Within r2SCAN ΔSCF on r2SCAN+rVV10 geometries, a Ru atom (in O4Ru; bonded to 4 O, and to N of the surface) of reacted RuO4 (split into O3Ru (on Ga and N) and O (on Ga)) on clean GaN(10-10) surface (coverage 1.01 per nm²) (remark: its lab check passed, but had no case like this; its calibration, in a metal, may not carry over; other products may be lower; less sure, as electrons probably drifted into a level that the hole pulls down; functionals disagree widely; less sure for a transition metal in a compound) is found to have a core-level Ru 3d5/2 binding energy (from the vacuum level of the adsorbate-free surface, calibrated to one measured line) of 289.09 eV.
A surface Ru atom (bonded to O and 9 Ru, and to S of the adsorbate; 1.1 Å below the adsorbate-free surface's top heavy atom; one of 3 alike) beside adsorbed atomic S on Ru(0001) with one hcp-bound O atom per four top-layer Ru atoms (2×2 periodicity) (coverage 0.99 per nm²) was studied in RPBE ΔSCF on r2SCAN+rVV10 geometries, where its core-level Ru 3d5/2 binding energy (from the Fermi level, calibrated to one measured line) equals 280.20 eV and its core-level Ru 3d5/2 binding-energy shift (relative to the substrate's own line) equals 0.20 eV.
A Ru atom (in CHO2Ru; bonded to 2 O, and to 2 O of the surface) of the adsorbed product of the step O-Ru(C5H5)* + HCOOH → O-Ru(O2CH)* + CpH (earlier: RuCp2 binds at O-H and loses Cp as CpH) on (101) face of alpha-cristobalite SiO2 carrying 4.9 hydroxyls per square nanometre as single silanols (coverage 0.61 per nm²) was studied in PBEsol ΔSCF on r2SCAN+rVV10 geometries (remark: its lab check passed, but had no case like this; its calibration, in a metal, may not carry over; the product may have lower forms; about the mean of a spin-split line; less sure for a transition metal in a compound), where its core-level Ru 3d5/2 binding energy (from the vacuum level of the adsorbate-free surface, calibrated to one measured line) equals 287.26 eV.
A Ru atom (bonded to 3 Ti of the surface) of reacted RuO4 (split into Ru (on Ti) and 4 × O (on Ti)) on bare TiN(111), ending in Ti (coverage 1.08 per nm²) was studied in r2SCAN ΔSCF on r2SCAN+rVV10 geometries (remark: its lab check passed, but had no case like this; its calibration, in a metal, may not carry over; other products may be lower; less sure for a transition metal in a compound), where its core-level Ru 3d5/2 binding energy (from the Fermi level, calibrated to one measured line) equals 278.83 eV.